Simulation summary

compound  space group  system  functional  remark  formation energy ΔE$_{f}$ with the Fermi level at the center of the bandgap [eV]
beta-NaFeO2-type zinc germanium nitride  -  H interstitial ($\mathrm{H_{i}}$), in the growth that favours it most  r2SCAN with HSE06 band edges  -  1.23
HgCd2S3  Cc  Cd vacancy, site 4a at 0.5 0.08 0.5, in the growth that favours it most  r2SCAN+rVV10 with HSE06 band edges  further charges may be stable  1.90
Pb2Ti3O8  C2/m  O vacancy, site 8j at 0.09 0.23 0.89, in the growth that favours it most  r2SCAN+rVV10 with HSE06 band edges  further charges may be stable  0.48
spinel tin nitride  -  H interstitial ($\mathrm{H_{i}}$), in the growth that favours it most  r2SCAN with HSE06 band edges  -  0.32